r2SCAN+rVV10 run on Mo2B(211) on top of cubic CuI(110) finished: shortest nearest-neighbor distance across the interface = 2.04 Å, dipole potential step across the interface = 0.58 eV
r2SCAN+rVV10 run on Ti5Al2C3(0001) on top of Mg4Nb2O9(0001) finished: shortest nearest-neighbor distance across the interface = 2.02 Å, dipole potential step across the interface = 3.26 eV